Calculated properties

Task: estimate the HISS result for an O vacancy with added NH near the interface of amorphous Al2O3 on ZnO(11-20) (0.5 Å into the amorphous Al2O3 from interface 1) (remark: one site in one model; a metastable level in HSE06; the passivant doesn't stay bonded at the defect; the same calculation in HSE06 missed its lab check).
Answer: ε(+1/0) − E_VBM, ZnO 1.47 eV